crystal  symmetry  case  functional  remark  lowest plasmon energy ħω_p (highest-conductivity or averaged polarization) [eV]
SrCu2Ge2  I4/mmm  -  r2SCAN+rVV10, for the best-conducting or the mean polarisation  above a zero of ε1 at 1.90 eV that is too damped to count  13.99
BaAg5  P6/mmm  -  r2SCAN, for the best-conducting or the mean polarisation  -  3.37
Zr7Se12  P-31m, trigonal  -  r2SCAN, for the best-conducting or the mean polarisation  above a zero of ε1 at 0.88 eV that is too damped to count  19.00
MgTi2WN4  P6_3/mmc, hexagonal  wavelength: 633, thickness: 10  PBEsol, for the best-conducting or the mean polarisation  above a zero of ε1 at 2.01 eV that is too damped to count  15.59
Ba7Sn4Sb3O21  R-3m, rhombohedral  -  r2SCAN+rVV10, for the best-conducting or the mean polarisation  -  1.73
Li3MgHf12N16  C2/m, monoclinic  -  r2SCAN, for the best-conducting or the mean polarisation  -  2.11
LiTa8Mo4N16  P4/mmm, tetragonal  -  r2SCAN+rVV10, for the best-conducting or the mean polarisation  above a zero of ε1 at 2.54 eV that is too damped to count  15.67
BaTaO3  Pm-3m  -  r2SCAN, for the best-conducting or the mean polarisation  -  2.05
MgAuGa  P4/nmm, tetragonal  -  r2SCAN, for the best-conducting or the mean polarisation  -  11.71
Na4CaPd  Cmcm, orthorhombic  -  r2SCAN, for the best-conducting or the mean polarisation  -  6.80
LiBaO  P4/nmm  -  r2SCAN, for the best-conducting or the mean polarisation  -  1.85
Ca2Al3Zr14N19  P3m1  -  r2SCAN, for the best-conducting or the mean polarisation  above a zero of ε1 at 0.41 eV that is too damped to count  14.97
Sc2Mg3Ga6Al9  R-3m, rhombohedral  -  r2SCAN, for the best-conducting or the mean polarisation  -  14.94
NiVOSeBr  Pmmn, orthorhombic  -  r2SCAN, for the best-conducting or the mean polarisation  above a zero of ε1 at 1.17 eV that is too damped to count  17.76
RuB  P-6m2  -  r2SCAN, for the best-conducting or the mean polarisation  above a zero of ε1 at 1.61 eV that is too damped to count  13.57
Cu2ZnBeTe4  I-42m, tetragonal  -  r2SCAN+rVV10, for the best-conducting or the mean polarisation  -  2.03